In2BN2P (Imm2) | PBEsol0 | calculated Eg^dir 1.365 eV
Ba3P2O2Se6 (P-3m1), (0001) biaxial strain, ε = +0.75% | HSE | calculated Eg^dir 1.982 eV
AuSr2O2I (R-3m) | r²SCAN | calculated Eg^dir 2.827 eV
SnTi2S2Se4 (P3m1), lattice fixed to that of Hf2SnS2Se4 | r2SCAN+D3(BJ)-ATM | calculated Eg^dir 0.366 eV